First-principles data

Within DFT (PBEsol), In2CuMnS4 (Amm2) is found to have an enthalpy of formation of -0.4 eV atom⁻¹. the Ta-Co-Ir-Al compound TaCoIrAl<sub>5</sub> (Pmm2, No. 25) was studied in r2SCAN+rVV10, where its enthalpy of formation equals -0.4 eV atom⁻¹. Ta5RuGe2 (P-4m2) was studied in DFT (r2SCAN), where its enthalpy of formation equals -0.3 eV atom⁻¹. La2 O2 Si1 (I4/mmm, No. 139) was studied in MACE-MPA-0 (machine-learned potential), where its enthalpy of formation equals -2.4 eV atom⁻¹. Within MACE-MPA-0 (machine-learned potential), the zinc nitride Zn<sub>3</sub>N<sub>2</sub> (I4/mmm, No. 139) is found to have an enthalpy of formation of 0.2 eV atom⁻¹. In experiments on Zn3N2 (cubic, Ia-3), the formation enthalpy is -23 kJ/mol. Within TM, the lithium mercury gallium telluride LiHg<sub>2</sub>GaTe<sub>4</sub> (I-42m, No. 121) (remark: doubtful: it includes the strain energy of another functional's geometry) is found to have an enthalpy of formation of -0.3 eV atom⁻¹. S2 Se1 Sn5 Te2 (R-3m, No. 166) was studied in PET-OMAD-S (machine-learned potential), where its enthalpy of formation equals -0.4 eV atom⁻¹. Within DFT (LDA), C4 Hf5 O1 (Immm, No. 71) is found to have an enthalpy of formation of -1.5 eV atom⁻¹. Ge1 N1 Sc1 Ti1 (P-3m1, No. 164) was studied in DFT (LDA) (remark: doubtful: it includes the strain energy of another functional's geometry), where its enthalpy of formation equals -1.5 eV atom⁻¹. the nickel zinc oxide Ni<sub>3</sub>ZnO<sub>7</sub> (R-3, No. 148) was studied in DFT (PBEsol), where its enthalpy of formation equals -0.9 eV atom⁻¹. Within DFT (r2SCAN), InAl2B2Sb4P (Imm2) is found to have an enthalpy of formation of 0.0 eV atom⁻¹. Within DFT (LDA), the Ce-Pt-Zn-Al compound Ce<sub>2</sub>Pt<sub>4</sub>ZnAl<sub>3</sub> (P-4m2, No. 115) (remark: doubtful: it includes the strain energy of another functional's geometry) is found to have an enthalpy of formation of -0.9 eV atom⁻¹. Y6HgIn5 (Cmmm) was studied in MS1 (remark: doubtful: it includes the strain energy of another functional's geometry), where its enthalpy of formation equals -0.6 eV atom⁻¹. Ag2 Ba1 Bi1 Sb1 Sr1 (Imm2, No. 44) was studied in optPBE-vdW (remark: doubtful: it includes the strain energy of another functional's geometry), where its enthalpy of formation equals -0.7 eV atom⁻¹. Within DFT (PBEsol), L21 NbCo<sub>2</sub>Al is found to have an enthalpy of formation of -0.4 eV atom⁻¹. hexagonal NiSe was studied in DFT (LDA), where its enthalpy of formation equals -0.3 eV atom⁻¹. In the lab, NiSe (phase not stated) shows a formation enthalpy of -14.1 kcal/mol (298 K). Within DFT (PBEsol), Br1 I2 Na3 (Imm2, No. 44) is found to have an enthalpy of formation of -1.4 eV atom⁻¹. ordered cubic perovskite Pb<sub>2</sub>InNbO<sub>6</sub> was studied in hybrid DFT (HSE06), where its enthalpy of formation equals -1.8 eV atom⁻¹. Within DFT (PBEsol), the tantalum boride TaB (Cmcm, No. 63) is found to have an enthalpy of formation of -0.9 eV atom⁻¹. Within MACE-MPA-0 (machine-learned potential), the Rh-Cu-Al compound RhCu<sub>2</sub>Al<sub>4</sub> (Cmmm, No. 65) is found to have an enthalpy of formation of -0.5 eV atom⁻¹. Within hybrid DFT (HSE06), the W-Pt-Cu compound WPtCu (I4mm, No. 107) (remark: doubtful: it includes the strain energy of another functional's geometry) is found to have an enthalpy of formation of 0.1 eV atom⁻¹. Within MS-B86bl, Pb2CdSnTe4 (R3m) (remark: doubtful: it includes the strain energy of another functional's geometry) is found to have an enthalpy of formation of -0.3 eV atom⁻¹. Within DFT (r2SCAN), the Ba-Sr-Rh-Pb compound BaSrRhPb (R3m, No. 160) is found to have an enthalpy of formation of -0.4 eV atom⁻¹. Ag2ZnSiS2Te2 (C2) was studied in PBEsol+D3(BJ) (remark: doubtful: it includes the strain energy of another functional's geometry), where its enthalpy of formation equals -0.2 eV atom⁻¹. Within BLYP, the Ca-Mg-Cu-Ga compound Ca<sub>2</sub>MgCu<sub>4</sub>Ga<sub>3</sub> (P-4m2, No. 115) (remark: doubtful: it includes the strain energy of another functional's geometry) is found to have an enthalpy of formation of -0.3 eV atom⁻¹. Within DFT (PBEsol), F1 Na3 O4 Se1 (I4/mcm, No. 140) is found to have an enthalpy of formation of -1.6 eV atom⁻¹. the Ag-Cu-Sn compound Ag<sub>3</sub>CuSn<sub>2</sub> (Amm2, No. 38) was studied in OFR2 (remark: doubtful: it includes the strain energy of another functional's geometry), where its enthalpy of formation equals 0.1 eV atom⁻¹. Ti4AuAsO2 (P-6m2) was studied in DFT (r2SCAN), where its enthalpy of formation equals -1.6 eV atom⁻¹. the Pd-Au-Sn compound Pd<sub>5</sub>AuSn<sub>3</sub> (P6<sub>3</sub>/mcm, No. 193) was studied in DFT (r2SCAN), where its enthalpy of formation equals -0.4 eV atom⁻¹. Within BLYP, Ba1 Cu1 La1 S2 Se1 (Cmcm, No. 63) (remark: doubtful: it includes the strain energy of another functional's geometry) is found to have an enthalpy of formation of -1.8 eV atom⁻¹. Within DFT (LDA), the strontium yttrium fluoride SrY<sub>2</sub>F<sub>8</sub> (P4/mmm, No. 123) (remark: doubtful: it includes the strain energy of another functional's geometry) is found to have an enthalpy of formation of -4.3 eV atom⁻¹. Within hybrid DFT (HSE06), Se2 Sn1 Te4 Zn5 (P3m1, No. 156) is found to have an enthalpy of formation of -0.5 eV atom⁻¹.